Computed values

compound  symmetry  case  method  electron effective mass [mₑ]
ZnSiN2  P21/c, No. 14  -0.5% isotropic strain within the (001) plane  GGA-PBE  0.32